Simulation summary

AM05 gives Cu5 Se1 Zn1 (P4/mmm, #123) (fixed Ni₅ZnSe cell) a calculated E_gap of 0.00 eV.
r2SCAN+D3(BJ) predicts that Sb2 Se2 Te1 (R3m, #160) (+2.4% strain applied along the [11̄00] axis) has a calculated E_gap of 0.39 eV.
HSE06 gives As2 Be1 Sr2 (Cmc2₁, #36) a volume of 26.6 A^3/atom.
HSE12s gives Ag1 Ga1 Mg1 Rh1 (F4̄3m, #216) a frequency of the lowest Γ-point optical mode (negative values denote imaginary frequencies) of 105.7 cm⁻¹.